Computed values

[optB86b-vdW on r²SCAN geometries] AlTi2C in P63/mmc, Au diffusion by exchange with a vacancy, on the Al sublattice, in a pair with one Al vacancy (remark: the same calculation in r2SCAN missed its lab check): diffusion activation energy at constant vacancy concentration = 0.68 eV
[RPBE on r²SCAN geometries] TiSi in Pnma, Bi migration by the vacancy mechanism, on Si's site, paired with a vacancy of Si, axes b < c < a (remark: the same calculation in r2SCAN missed its lab check; an upper bound): diffusion activation energy at constant vacancy concentration = 2.21 eV
[RPBE on r²SCAN geometries] ruthenium monosilicide in Pm-3m, Be diffusion by exchange with a vacancy, on the Si sublattice, in a pair with one Si vacancy (remark: the same calculation in r2SCAN missed its lab check; may not be converged with the cell's size): diffusion activation energy at constant vacancy concentration = 2.09 eV
[optB86b-vdW on r²SCAN geometries] AlTa2C in P63/mmc, Ni diffusion by exchange with a vacancy, on the Al sublattice, in a pair with one Al vacancy (remark: the same calculation in r2SCAN missed its lab check; a lower path may be missing): diffusion activation energy at constant vacancy concentration = 0.79 eV
[optB86b-vdW on r²SCAN geometries] AlTi2N in P63/mmc, vanadium diffusion by exchange with a vacancy, on the Al sublattice, in a pair with one Al vacancy (remark: the same calculation in r2SCAN missed its lab check; an upper bound): diffusion activation energy at constant vacancy concentration = 0.89 eV
[PBEsol on r²SCAN geometries] ruthenium monoaluminide in Pm-3m, Ti diffusion by exchange with a vacancy, from substitutional Ti on the Ru sublattice plus an Ru vacancy, the most stable pair having Ti on an Al site (remark: the same calculation in r2SCAN missed its lab check; an upper bound): diffusion activation energy at constant vacancy concentration = 2.07 eV
[optB86b-vdW on r²SCAN geometries] Ti2N in P42/mnm, Sc migration by the vacancy mechanism, on Ti's site, paired with a vacancy of Ti (remark: the same calculation in r2SCAN missed its lab check): diffusion activation energy at constant vacancy concentration = 2.19 eV
[RPBE on r²SCAN geometries] Ni3Si in Pm-3m, Bi migration by the vacancy mechanism, starting from Bi on Ni's site and a vacancy of Ni, whose lowest pair has Bi moved to Si's site (remark: the same calculation in r2SCAN missed its lab check; an upper bound): diffusion activation energy at constant vacancy concentration = 0.47 eV
[r2SCAN] niobium(III) nitride in P-6m2, Cd diffusion by exchange with a vacancy, on the Nb sublattice, in a pair with one Nb vacancy (remark: this method missed its lab check): diffusion activation energy at constant vacancy concentration = 2.49 eV
[PBEsol on r²SCAN geometries] Ti2CN in I41/amd, Zr diffusion by exchange with a vacancy, ordered alloy, substitutional on the Ti site, paired with a Ti vacancy (remark: the same calculation in r2SCAN missed its lab check): diffusion activation energy at constant vacancy concentration = 4.65 eV
[RPBE on r²SCAN geometries] divanadium nitride in P-31m, Zn diffusion by exchange with a vacancy, substituting for V, as a complex with a vacant V site (remark: the same calculation in r2SCAN missed its lab check; a structure wasn't relaxed in its final electronic state): diffusion activation energy at constant vacancy concentration = 2.36 eV
[PBEsol on r²SCAN geometries] RhAl in Pm-3m, Ca migration by the vacancy mechanism, on Al's site, paired with a vacancy of Al (remark: the same calculation in r2SCAN missed its lab check; an upper bound): diffusion activation energy at constant vacancy concentration = 2.05 eV
[RPBE on r²SCAN geometries] AlIr in Pm-3m, Li diffusion by exchange with a vacancy, on the Ir sublattice, in a pair with one Ir vacancy (remark: the same calculation in r2SCAN missed its lab check; may not be converged with the cell's size; an upper bound): diffusion activation energy at constant vacancy concentration = 4.36 eV
[RPBE on r²SCAN geometries] OsAl in Pm-3m, Cd migration by the vacancy mechanism, on Os's site, paired with a vacancy of Os (remark: the same calculation in r2SCAN missed its lab check; an upper bound): diffusion activation energy at constant vacancy concentration = 2.61 eV
[RPBE on r²SCAN geometries] niobium trialuminide in I4/mmm, Zr diffusion by exchange with a vacancy, on the Al sublattice, in a pair with one Al vacancy (remark: the same calculation in r2SCAN missed its lab check): diffusion activation energy at constant vacancy concentration = 1.13 eV
[RPBE on r²SCAN geometries] zirconium(III) nitride in Fm-3m, In diffusion by exchange with a vacancy, on the N sublattice, in a pair with one N vacancy (remark: the same calculation in r2SCAN missed its lab check): diffusion activation energy at constant vacancy concentration = 2.71 eV
[r2SCAN] nickel disilicide in Fm-3m, Mo diffusion by exchange with a vacancy, on the Ni sublattice, in a pair with one Ni vacancy (remark: this method missed its lab check; an upper bound): diffusion activation energy at constant vacancy concentration = 3.32 eV
[RPBE on r²SCAN geometries] platinum dialuminide in Fm-3m, K diffusion by exchange with a vacancy, on the Al sublattice, in a pair with one Al vacancy (remark: the same calculation in r2SCAN missed its lab check): diffusion activation energy at constant vacancy concentration = 0.00 eV
[r2SCAN] Nb4N3 in I4/mmm, Ta diffusion by exchange with a vacancy, on the Nb sublattice, in a pair with one Nb vacancy (remark: this method missed its lab check): diffusion activation energy at constant vacancy concentration = 3.52 eV
[r2SCAN] Mo3Si in Pm-3n, Fe migration by the vacancy mechanism, on Mo's site, paired with a vacancy of Mo (remark: this method missed its lab check; an upper bound): diffusion activation energy at constant vacancy concentration = 2.28 eV
[PBEsol on r²SCAN geometries] HfN in Fm-3m, Sc migration by the vacancy mechanism, on Hf's site, paired with a vacancy of Hf (remark: the same calculation in r2SCAN missed its lab check): diffusion activation energy at constant vacancy concentration = 4.82 eV
[r2SCAN] zirconium boride in P6/mmm, vanadium diffusion by exchange with a vacancy, on the Zr sublattice, in a pair with one Zr vacancy (remark: this method missed its lab check; may not be converged with the cell's size): diffusion activation energy at constant vacancy concentration = 5.24 eV
[r2SCAN] columbium carbide in Fm-3m, Pt diffusion by exchange with a vacancy, on the C sublattice, in a pair with one C vacancy (remark: this method missed its lab check): diffusion activation energy at constant vacancy concentration = 3.15 eV
[PBEsol on r²SCAN geometries] molybdenum mononitride in Pnma, Cd diffusion by exchange with a vacancy, on the Mo site, paired with a V_Mo, axes b < c < a (remark: the same calculation in r2SCAN missed its lab check; the perfect host can distort, which makes this less sure; a structure wasn't relaxed in its final electronic state): diffusion activation energy at constant vacancy concentration = 2.78 eV
[RPBE on r²SCAN geometries] titanium diboride in P6/mmm, Mg diffusion by exchange with a vacancy, on the Ti sublattice, in a pair with one Ti vacancy (remark: the same calculation in r2SCAN missed its lab check; may not be converged with the cell's size): diffusion activation energy at constant vacancy concentration = 5.60 eV
[r2SCAN] niobium disilicide in P6222, Na diffusion by exchange with a vacancy, on the Si sublattice, in a pair with one Si vacancy (remark: this method missed its lab check): diffusion activation energy at constant vacancy concentration = 0.76 eV
[RPBE on r²SCAN geometries] gold dialuminide in Fm-3m, Mg diffusion by exchange with a vacancy, on the Al sublattice, in a pair with one Al vacancy (remark: the same calculation in r2SCAN missed its lab check): diffusion activation energy at constant vacancy concentration = 0.88 eV
[RPBE on r²SCAN geometries] zirconium disilicide in Cmcm, Ni diffusion by exchange with a vacancy, on Si's site, paired with a Si vacancy, axes c < a < b (remark: the same calculation in r2SCAN missed its lab check): diffusion activation energy at constant vacancy concentration = 1.23 eV
[PBEsol on r²SCAN geometries] Ni2Al3 in P-3m1, Ta migration by the vacancy mechanism, on Al's site, paired with a vacancy of Al (remark: the same calculation in r2SCAN missed its lab check): diffusion activation energy at constant vacancy concentration = 0.54 eV
[RPBE on r²SCAN geometries] Mo3Al in Pm-3n, Ga migration by the vacancy mechanism, starting from Ga on Mo's site and a vacancy of Mo, whose lowest pair has Ga moved to Al's site (remark: the same calculation in r2SCAN missed its lab check; an upper bound): diffusion activation energy at constant vacancy concentration = 2.10 eV
[r2SCAN] Al3Ru2 in I4/mmm, Zr diffusion by exchange with a vacancy, from substitutional Zr on the Ru sublattice plus an Ru vacancy, the most stable pair having Zr on an Al site (remark: this method missed its lab check): diffusion activation energy at constant vacancy concentration = 2.79 eV
[PBEsol on r²SCAN geometries] cobalt disilicide in Fm-3m, Y diffusion by exchange with a vacancy, on the Co sublattice, in a pair with one Co vacancy (remark: the same calculation in r2SCAN missed its lab check): diffusion activation energy at constant vacancy concentration = 1.19 eV